First-principles data

When RaPo (Fm-3m) (temperature: 300) is calculated with Boltzmann equation in r2SCAN+rVV10, the Tr(κ_L)/3 at 300 K from DFT (r2SCAN) and the Boltzmann transport equation is 5.97 W/mK, the κ_lat along the lowest-conductivity axis (T = 300 K, BTE, r²SCAN) is 5.97 W/mK, the κ_L,max/κ_L,min at 300 K (r2SCAN, BTE) is 1.00, the average phonon broadening relative to mode frequency at 300 K from the BTE with the r2SCAN functional is 1.00 % and the proportion of κ_L due to wave-like phonon tunnelling at 300 K (Boltzmann equation, r2SCAN) is 1.00 %.